Calculated properties

1. Rh8Cu (I4/mmm, #139): DFT (PBEsol) average volume per atom 13.5 Å³ per atom